elemental ruthenium (Fm3̄m, #225), relaxed [100] tensile loading at a fixed hydrostatic pressure of −2 GPa, stress and strain measured from equilibrium at that pressure
functional: RPBE
remark: past the first instability in r2SCAN
true tensile stress σ at ε = 22.5%: 42.7 GPa
true tensile stress σ at ε = 25%: 42.4 GPa
true tensile stress σ at ε = 27.5%: 41.9 GPa
true tensile stress σ at ε = 30%: 41.3 GPa

HCHO on Mo(110) with 2.7 preadsorbed CH₂CHCH₂ per nm², lateral cell area: 1.12 nm²
functional: r²SCAN+rVV10//rev-vdW-DF2
remark: the same calculation in rev-vdW-DF2 missed its lab check on clean surfaces
adsorption energy, with more negative values meaning stronger binding: -2.49 eV
change in E_ads with respect to the pristine surface (positive = less strongly bound): 0.19 eV

α-cristobalite SiO₂(101) surface with 4.9 single silanol groups per nm², C atom (in C4H10InO3; bonded to 3 H and C; one of 2 alike) of the adsorbed product of the step O-InEt2* + O3 → O-InEt(OOOEt)* (earlier: InEt3 binds at O-H and loses Et as C2H6), θ = 0.61 nm⁻²
functional: PBEsol ΔSCF on r²SCAN+rVV10 geometries
remark: its lab check passed, but had no case like this; the product may have lower forms
binding energy Eb of the carbon 1s level with respect to the vacuum level of the surface without adsorbates (calibrated to one measured line): 290.30 eV

baddeleyite (zirconium oxide), Si-Si pair (Si_Zr–Si_Zr), charge 0, C1 symmetry, local vibrational mode: the highest of 3
functional: RPBE at r²SCAN's lattice
remark: its lab check passed, but had no case like this
harmonic wavenumber for a supercell of 72 lattice sites with single-k-point sampling: 878 1/cm

wurtzite GaN (P63mc), Fe on Ga's site next to Mg on Ga's site, charge 0, spin 2, about Cs symmetry, nucleus: Mg with 4 N at 2.02 to 2.14 Å, part of the defect, 3.15 Å from the atom with the most spin
functional: PBEsol on HSE06 geometries
remark: the isotropic part lacks core polarization
isotropic part of the ²⁵Mg hyperfine tensor: -0.49 MHz
²⁵Mg axial hyperfine parameter b (A∥ = a + 2b): -0.13 MHz

interstitial Cl atom in the vicinity of the a-HfO₂/a-In₃GaZn₂O₈ interface, located 0.3 Å inside the amorphous In₃GaZn₂O₈ layer from interface 2, coordinated by 1 O + 1 Zn at charge +1 and by 2 Hf + 1 Zn at charge -1
functional: HISS
remark: one site in one model; includes a wider rearrangement of the stack; the defect moves or rebonds away from this site; not converged with the cell's size; the same calculation in HSE06 missed its lab check
thermodynamic transition level ε(+1/-1) relative to the valence band maximum of amorphous In₃GaZn₂O₈: 2.01 eV

hydroxylated (0001) slab of wurtzite ZnO (bridging OH: 5.6 nm⁻²), surface Zn atom (bonded to 4 O; 1.3 Å below the adsorbate-free surface's top heavy atom; Zn-O 1.95 to 2.11 Å; one of 2 alike) beside the adsorbed product of the step O-H* + O-GaMe2* → (O)2GaMe* + CH4 (earlier: GaMe3 binds at O-H and loses Me as CH4), θ = 0.92 nm⁻²
functional: PBEsol ΔSCF on r²SCAN+rVV10 geometries
remark: its lab check passed, but had no case like this; the slab has an unscreened polarization field; the slab's own field lowers the top's lines by roughly 0.2 eV against the substrate's; the product may have lower forms
ΔBE(Zn 2p3/2) vs. the substrate peak: 0.50 eV

Cl on O's site in a stack of amorphous HfO2 between Ru(0001) electrodes, 8.6 Å from the electrode's outer plane at interface 1, in the amorphous HfO2, at a site bonded to 3 Hf, 10.5×10¹³ per cm²
functional: LAK
remark: one site in one model; includes a wider rearrangement of the stack; not checked against measurements
ΔEf at the gate-electrode Fermi level, Cl₂ and O₂ molecules as references: 1.95 eV

Pt_6/1T-PtSe₂ (monolayer), non-reacted adsorption configuration
functional: r²SCAN+rVV10
remark: this method missed its lab check; rests on an intact structure that is metastable against reacting with the surface
total energy difference, heaped or upright configuration minus flat-lying configuration: -0.59 eV

zinc-blende cadmium(II) sulfide, Pd-for-Cd substitution (Pd_Cd)
functional: hybrid DFT (HSE06)
zero-phonon line (ZPL) for hole capture at q = -1: 1.53 eV
relaxation energy for hole capture in charge state -1: 0.26 eV
average phonon energy ⟨ħω⟩ for hole trapping at a defect of charge -1: 29 meV
lower bound on the HR factor for hole capture at charge -1: 8.9
ΔEb (classical, nonradiative hole capture, q = -1): 1.55 eV
luminescence band maximum for radiative capture of a hole by the defect with charge -1: 1.27 eV

β-Ga₂O₃ (space group C2/m) doped with 1.6×10²¹ cm⁻³ Se (4.17% substitution on the Ga sublattice), neutral impurity under periodic boundary conditions, site surrounded by 4 O, site-symmetry group m (Cs), cell held at the undoped r2SCAN lattice, without spin-orbit coupling
functional: DFT (r2SCAN)
remark: not checked against measurements; another form is close in energy, and other methods may prefer it
total spin moment per impurity: 1 μB
Se local moment: 0.44 μB
spin magnetic moment on the atoms coordinating Se: 0.30 μB

rutile SnO2 (P42/mnm), Tc on Sn's site, charge 0, spin 3/2, about D2h symmetry, nucleus: Tc with 6 O at 2.02 to 2.03 Å, part of the defect and with the most spin
functional: PBEsol on HSE06 geometries
remark: transition-metal guests' couplings missed their lab check; the orbital term is left out, and may be large
⁹⁹Tc Fermi-contact hyperfine constant: -216 MHz
⁹⁹Tc dipolar hyperfine constant b (A∥ = a + 2b): -6.34 MHz

wurtzite-phase AlN (0001) layer between two grounded Ti-terminated TiN (111) contacts, 8 cation planes thick, rock-salt TiN strained to fit the film, abrupt single-domain model, with 1 N added for each outermost cation at its top interface, polarized toward the top interface
functional: RPBE on r²SCAN+rVV10 geometries
remark: not checked against measurements
internal electric field along the film normal (positive along the polarization): 4.9 MV/cm

amorphous gallium zinc oxide with an atomic Ga:Zn ratio of 2:1, Zn atom (bonded to 4 O; 3.31 Å from the defect) at interstitial H (charge -1; as a hydroxyl; nearest metals Ga at 2.4 Å, Zn at 2.6 Å, Zn at 2.7 Å, Zn at 3.1 Å and Ga at 3.2 Å)
functional: DFT (r2SCAN)
remark: such values missed their lab check; a learned potential made the glass; metals trap two of the electrons
⁶⁷Zn NMR quadrupolar coupling parameter C_Q: -30.0 MHz
ηQ: 0.36

adlayer of Al(CH₃) on Al/Cu-terminated θ-CuAl₂(101), lateral cell area: 1.41 nm²
functional: rev-vdW-DF2
surface work function at 7.1 adsorbates/nm²: 4.44 eV
average Bader charge per adsorbate at a coverage of 7.1 nm⁻²: 0.37 e
surface work function at 8.5 adsorbates/nm²: 4.43 eV
average Bader charge per adsorbate at a coverage of 8.5 nm⁻²: 0.37 e
surface work function at 9.9 adsorbates/nm²: 4.36 eV
average Bader charge per adsorbate at a coverage of 9.9 nm⁻²: 0.34 e

Pd at the Σ7 (321)[-111] symmetric tilt grain boundary in fcc Cu, one solute atom per 0.96 nm²
functional: RPBE
remark: only its sign in r2SCAN was checked against measurements
Δ(2γ_int) per solute atom in the Rice-Wang model, solute in the as-cleaved position (negative = embrittling): 0.15 eV